At the transition-state theory on optB88-vdW//r2SCAN+rVV10 (no better than guessing on published processes) level, the initial uptake of PH3 with no inhibitor on bare Si(100), with buckled dimers (p(2×2)) versus amorphous HfO2 with 6.7 OH per nm² (precursor at 10 Pa) (remark: r2SCAN+rVV10 missed its lab check on sticking probabilities; first steps on ideal surfaces, not a film's selectivity; one patch of a glass that a learned potential made; the limits are for a further step that takes 1 s or no time; this approach missed its lab check on selectivity; uptake on HfO2 may be too low; uptake on bare Si may be too low) shows a lower bound on log10 of the ratio of the uptake rate on bare Si to that on HfO2 at 400 °C of 4.4, a lower bound on log10 of the ratio of the uptake rate on bare Si to that on HfO2 at 500 °C of 2.2, a lower bound on log10 of the ratio of the uptake rate on bare Si to that on HfO2 at 600 °C of 0.5, an upper-bound log10 relative uptake rate on clean, unpassivated Si with respect to HfO2 at 400 °C of 17.7, an upper-bound log10 relative uptake rate on clean, unpassivated Si with respect to HfO2 at 500 °C of 15.7 and an upper-bound log10 relative uptake rate on clean, unpassivated Si with respect to HfO2 at 600 °C of 14.2.
According to optB88-vdW//rev-vdW-DF2, the elementary step SiH2I2* → SiHI2* + H* at the Co/Si-terminated (110) surface of CoSi2 (remark: not checked against measurements) has a ΔE_rxn (species adsorbed separately) of -0.78 eV.
At the r2SCAN-D4//PBE0-D3(BJ) level, the gas-phase reaction In(OH) → In + OH (remark: not checked against measurements; spin-orbit coupling is treated only roughly) shows a bond dissociation enthalpy at 298 K of 387.2 kJ/mol.
At the HSE06 on r2SCAN geometries level, an In atom (bonded to 6 O; 3.92 Å from the defect) at an O vacancy holding one H (charge -1; as H on metal; the missing O was bonded to 1 In and 3 Zn; nearest metals Zn at 1.6 Å, Zn at 1.8 Å, In at 2.0 Å, Zn at 2.1 Å and Zn at 3.5 Å) in amorphous phase of In-Ga-Zn-O with 1:1:4 cation stoichiometry (remark: such values missed their lab check, which had only other elements; a learned potential made the glass; it may ionize in a larger cell; metals trap two of the electrons, and in HSE06 such forms are almost never as stable as charge +1) shows a quadrupole coupling constant C_Q of ¹¹⁵In of 96 MHz.
At the transition-state theory on optB88-vdW//r2SCAN+rVV10 level, the reaction OH* + OctPO3H2 → C8H18O3P* + H2O (OctPO3H2 = octylphosphonic acid) on amorphous Al2O3 with 7.2 OH per nm² (2.22 nm² cell, gas at 10 Pa) (remark: not checked against measurements; one patch of a glass that a learned potential made; other bonds change too; the path is probably at a poor site; the slab has a lower form; with estimated vibrations) shows an E_A (Arrhenius) for volatile product desorption at 250 °C of 0.51 eV and a log10 of the desorption rate constant of the gaseous product in s⁻¹ at 250 °C of 12.9.
According to transition-state theory on r2SCAN-D4//PBE0-D3(BJ), the gas-phase reaction ZrCl3(NEtMe) → ZrHCl3 + MeN=CHMe (remark: not checked against measurements; the saddle lies below the separated products) has a log10(k∞/s⁻¹) at 200 °C of -5.7, a log10(k∞/s⁻¹) at 300 °C of -2.1 and a log10(k∞/s⁻¹) at 400 °C of 0.2.
At the r2SCAN + T-matrix and Boltzmann transport level, N_i in 4H-SiC (P6_3mc) (4H polytype, neutral, 1 unpaired electron, 1e20 defects/cm³, averaged over directions) (remark: this method missed its lab check; leaves out scattering by the defect's spin or reorientation) shows a lattice thermal conductivity at room temperature with defect scattering from force-constant changes only (defect mass neglected) of 252 W/(m·K).
According to r2SCAN+rVV10//rev-vdW-DF2, CCCC on Ru(0001) (remark: the same calculation in rev-vdW-DF2 missed its lab check) has a ΔE_f [CH4(g)/H2(g) reference] of 6.65 eV.
At the r2SCAN+SOC + Boltzmann transport with a constant mean free path level, orthorhombic PdSi (r2SCAN-relaxed structure, b < a < c) (remark: the same calculation in r2SCAN missed its lab check) shows an ordinary Hall coefficient for B ∥ a and ω_cτ ≪ 1 at 295 K (R_H < 0 for electrons) of 0.707 ×10⁻¹⁰ m³/C, an ordinary Hall effect (OHE) coefficient in a weak b-axis magnetic field at 295 K (negative for electrons) of -3.72 ×10⁻¹⁰ m³/C, a 295 K low-field ordinary Hall coefficient (B along c, electrons negative, holes positive) of 0.177 ×10⁻¹⁰ m³/C and an orientation-averaged normal Hall coefficient at 295 K (low field, negative for n-type conduction) of -0.946 ×10⁻¹⁰ m³/C.
At the r2SCAN+rVV10 level, a freestanding ZnO thin film with (11-20) orientation and 10 cation layers derived from the wurtzite structure (P63mc) (pristine surface) (remark: not checked against measurements) shows a surface stress component parallel to the 5.20 Å lattice vector (positive = tensile) of -0.79 N/m, a surface stress σ_s perpendicular to the 5.20 Å cell vector (negative if compressive) of -0.22 N/m and an abs. shear surface stress (along the 5.20 Å cell axis) of 0.00 N/m.
According to ωB97M-V//ωB97X-D3(BJ), SnH2(SiH3)⁻(g) → SnH2(g) + SiH3⁻(g) (remark: not checked against measurements) has a 0 K dissociation energy of 2.45 eV.
According to one-shot HSE06 on r2SCAN+rVV10 orbitals and geometries, a cubic-derived (Fm-3m) HfO2 (100) film with 2 layers of metal ions and vacuum on both sides (pristine surface, fixed symmetry) (remark: not checked against measurements; keeps its phase only while its symmetry is held; the k-mesh can miss a band edge) has an electron affinity from the bulk CBM, averaged over both surfaces of 3.93 eV.
At the DD-PBE0 level, a-Ga-Zn-O (Ga:Zn = 1:1) containing an H_i defect (simulation cell of 162 atoms, sample ID 8) (remark: a learned potential made the glass; not checked against measurements) shows an energy below the CB edge at which the formation energies of the most stable +1 site and the most stable -1 site cross (hydride only for charge -1) of 0.03 eV and an energy of the conduction band minimum relative to the (+1/-1) transition level, between each charge state's most favourable site of 0.03 eV.
According to PBE0-D3(BJ), the gas-phase reaction SiHBr3 → SiHBr2 + Br (remark: not checked against measurements) has a ΔH_rxn at 298 K of 368.0 kJ/mol and a ΔrS at 298 K, 1 bar of 147 J/(mol K).
According to ωB97M-V//ωB97X-D3(BJ), the reactant-side complex in the gas-phase protolytic ligand exchange RhCl(CO)2 + HN(CH3)2 → Rh(N(CH3)2)(CO)2 + HCl (spin singlet) (remark: not checked against measurements) has an enthalpy relative to the separated reactants at 298 K of -170.8 kJ/mol.
According to r2SCAN+rVV10, vacancy-compensated Zn-doped Pca2₁ ZrO2, Zn on 3.12% of cation sites and vacancies on 1.56% of O sites ((111) thin film under 0% biaxial strain, one quasirandom Zr31ZnO63 supercell) (remark: not checked against measurements) has a mean static dielectric constant at fixed strain of 25.2, an ε_⊥ (static, normal to the film plane, fixed strain) of 25.4, an average ion-clamped dielectric constant ε_∞ of 5.01, an ε_a at fixed strain (static, long axis) of 21.2, an ε_22(0), electronic plus ionic, at fixed strain of 26.5 and an ε_c at fixed strain (static, polar axis) of 27.8.
At the harmonic transition-state theory on r2SCAN+rVV10//rev-vdW-DF2 level, the elementary step CHCHCHC* → CCHCHC* + H* at the Al/Ir-terminated (110) surface of IrAl (remark: the same calculation in rev-vdW-DF2 missed its lab check on barriers) shows a lg(k_fwd/s⁻¹) at 200 °C of 11.2, a lg(k_fwd/s⁻¹) at 300 °C of 11.5, a lg(k_fwd/s⁻¹) at 400 °C of 11.7 and a 300 °C reverse rate constant per site at unit coverages, log10(k/s⁻¹) of 6.9.
At the transition-state theory on r2SCAN+rVV10 level, the reaction C4H9S* → C4H8 + S* + H* at a full inhibitor layer of butanethiol (bound by BuSH + OH* → C4H9S* + H2O; 3.1 per nm²) on amorphous Ta2O5 with 4.7 OH per nm² (1.27 nm² cell) (remark: this method missed its lab check on layers' densities and losses; one patch of a glass that a learned potential made; the slab has a lower form) shows a common logarithm of the net per-site reaction rate in s⁻¹ at 150 °C, competition from other reactions ignored of -8.2, a common logarithm of the net per-site reaction rate in s⁻¹ at 250 °C, competition from other reactions ignored of -4.2, a common logarithm of the net per-site reaction rate in s⁻¹ at 350 °C, competition from other reactions ignored of -1.4 and a common logarithm of the net per-site reaction rate in s⁻¹ at 450 °C, competition from other reactions ignored of 0.6.
At the r2SCAN+rVV10 level, 3L-MoSe2 in the AbA/BcB/CaC configuration (stacking notation starts at the bottom, capitals mark anions) (remark: not checked against measurements) shows a difference in mean electrostatic potential at the atomic sites (layer 2 minus layer 1, counted from the bottom) of -40.7 mV, an upward e⁻ transfer (layer 1 → layer 2) of 1.42 ×10¹² cm⁻², a difference in mean electrostatic potential at the atomic sites (layer 3 minus layer 2, counted from the bottom) of -55.6 mV and an upward e⁻ transfer (layer 2 → layer 3) of 1.57 ×10¹² cm⁻².
At the ωB97M-V//ωB97X-D3(BJ) level, gaseous MoOCl(NMe2) (name: chloro(dimethylamido)oxomolybdenum) (remark: a ground state's spin is unsure) shows a Mo 4d contribution to the hole orbital after ionisation without geometry relaxation of 49 %, a N 2p contribution to the hole orbital after ionisation without geometry relaxation of 25 %, a Cl 3p contribution to the hole orbital after ionisation without geometry relaxation of 9 %, an O 2p contribution to the hole orbital after ionisation without geometry relaxation of 6 %, a H 1s contribution to the hole orbital after ionisation without geometry relaxation of 5 % and an rms radius of the hole orbital for vertical ionization of 1.8 Å.
According to PBE0-D3(BJ)//ωB97X-D3(BJ), the gas-phase dissociative ionization e⁻ + Ir(Me-amd)(C2H4) → Ir(C2H4)⁺ + Me-amd + 2 e⁻ (Me-amd: N,N'-dimethylacetamidinato) (remark: not checked against measurements) has a thermodynamic threshold energy at 0 K of 11.07 eV.
At the HSE06 on r2SCAN+rVV10 geometries level, antipolar orthorhombic (Pbca) ZrO2 with Si on 12.5% of the cation sites, with the dopants filling adjacent cation planes in turn, normal to the polar phase's a axis (supercell of Zr28Si4O64, σ_ij = 0 for all components) (remark: not checked against measurements) shows an E_HOMO − E_HOMO(polar Pca2_1 phase), anion-aligned of 0.08 eV and a conduction-band offset relative to the polar Pca21 phase (anion-aligned) of -0.13 eV.
According to harmonic transition-state theory on optB88-vdW//rev-vdW-DF2, the elementary step PF2* → PF* + F* at the Co/Si-terminated (100) surface of CoSi (remark: the same calculation in rev-vdW-DF2 missed its lab check on barriers) has a lg(k_fwd/s⁻¹) at 200 °C of 10.0, a lg(k_fwd/s⁻¹) at 300 °C of 10.6, a lg(k_fwd/s⁻¹) at 400 °C of 11.0 and a 300 °C reverse rate constant per site at unit coverages, log10(k/s⁻¹) of 5.9.
At the r2SCAN-D4/SMD//B3LYP-D4 level, the aqueous cleavage of the Si-Si bond of SiH(OH)-Si on an edge of a ten-atom cage cut from silicon and capped with H, as on a (100) face (a cluster model of silicon) by water (3 further explicit waters, in pure water, direct path with no adduct) (remark: this method missed its lab check) shows a ΔG(separated reactants → reactant complex) at 25 °C of 7.7 kJ/mol, a Gibbs energy of the first transition state relative to the separated reactants (Si-O forms, Si-Si breaks and 2 H transfers, 25 °C) of 71.0 kJ/mol, a relative free energy of the post-cleavage intermediate carrying a new group on its center (25 °C, sum of isolated reactants set to zero) of 61.8 kJ/mol, a Gibbs free energy change from the isolated reactants to the second transition state (involving 2 H transfers) at 25 °C of 56.8 kJ/mol and a product-complex free energy at 25 °C, referenced to the free reactants of -60.8 kJ/mol.
According to RPBE//r2SCAN+rVV10, the reaction O-H* + AlMe2Cl → O-AlMeCl* + CH4 (first ligand exchange) on α-cristobalite SiO2(101) with 4.9 single silanols per nm² (1.63 nm² cell) (remark: r2SCAN+rVV10 missed its lab check on barriers) has an activation barrier from the adsorbed state of 0.55 eV, a relative energy of the transition state (zero = separated reactants) of 0.05 eV and an E_a,rev (from adsorbed products) of 1.97 eV.
At the r2SCAN-D4/SMD//B3LYP-D4 level, Ge–O bond cleavage by aqueous F⁻ in GeF3-OSiH3 (a cluster model of SiGe oxide) (3 additional explicit water molecules, 1 M etchant, associative mechanism) (remark: this method missed its lab check; no saddle was found, so a constrained structure stands in for it; in ωB97M-V/SMD it lies below a neighboring minimum, so is no barrier from that side) shows a free energy of TS1 (Ge–O formation with H transfer) relative to the isolated reactants at 25 °C of 36.1 kJ/mol.
At the r²SCAN level, In solute at a Σ17 [001](410) symmetric tilt GB in fcc Cu (on the most open Cu site of the GB, 1 solute/0.79 nm²) (remark: this method missed its lab check) shows an E_seg relative to a substitutional site in bulk Cu (negative if bound) of -1.13 eV.
At the transition-state theory on rev-vdW-DF2//r2SCAN+rVV10 level, the reaction N-H* + MoO2Br2 → N-MoO2Br* + HBr on a-Si3N4 with an areal density of 4.3 per nm² for NH2 and 4.3 per nm² for NH (10 Pa gas pressure, 1.16 nm² cell) (remark: this method missed its lab check on sticking probabilities; its edge-sharing tetrahedra may be unusually reactive; one patch of a glass that a learned potential made; the slab has a lower form; with estimated vibrations) shows a log10 of the surface reaction rate constant relative to the adsorbed state, k in s⁻¹, T = 250 °C of 8.3.
According to r²SCAN, an O atom (bonded to 1 Ga and 2 Zn; 2.95 Å from the defect) at interstitial H (charge -1; as a hydroxyl; nearest metals Zn at 2.4 Å, Zn at 2.4 Å, Zn at 2.5 Å, Ga at 2.8 Å and In at 3.0 Å) in amorphous In-Ga-Zn oxide (In:Ga:Zn = 1:1:2) (remark: such values missed their lab check; a learned potential made the glass; it may ionize in a larger cell; metals trap two of the electrons, and in HSE06 such forms are almost never as stable as charge +1) has an oxygen-17 quadrupolar coupling C_Q of 6.17 MHz and a quadrupole asymmetry parameter η of 0.17.
According to LAK on r2SCAN geometries, an O atom (bonded to 1 In and 2 Zn; to 1 In and 3 Zn without the defect; 2.86 Å from the defect) at interstitial H (charge -1; as a hydroxyl; nearest metals In at 2.6 Å, In at 2.6 Å, Zn at 2.7 Å, In at 2.7 Å and Zn at 2.7 Å) in amorphous In-Zn oxide (In:Zn = 1:1) (remark: such values missed their lab check; a learned potential made the glass; the structure isn't a minimum in HSE06; it may ionize in a larger cell; metals trap two of the electrons, and in HSE06 such forms are almost never as stable as charge +1; includes a lasting rearrangement of the glass) has an oxygen-17 quadrupolar coupling C_Q of 3.48 MHz.
According to HSE06 on r2SCAN geometries, molybdenum-doped SnO2 (space group P42/mnm) with 4.17% of the tin substituted (1.1×10²¹ dopant atoms/cm³) (regularly spaced neutral dopants, constrained to the pristine r2SCAN cell, no SO coupling) (remark: not checked against measurements) has a host-core-aligned shift of the valence band maximum (VBM) with doping of 0.014 eV, a spectral weight retained by the valence band edge of 100 %, a Mo character of the VBM of 0.0 %, a valence band edge spin splitting (minority minus majority) of 0.009 eV, a doping-induced conduction band edge shift (aligned at the host cores) of 0.152 eV and an unfolded spectral weight of the conduction band minimum of 96 %.
According to ωB97M-V//r2SCAN+rVV10, the reaction BH3(g) + H* → BH2* + H2(g) (exchange with a surface group; the two bonds swap partners) at a surface Si atom on H-terminated Si(111) (surface supercell of 1.15 nm²) (remark: not checked against measurements) has an adsorption energy before reaction (negative if bound) of -0.65 eV and an E(separated products) − E(separated reactants) of 0.13 eV.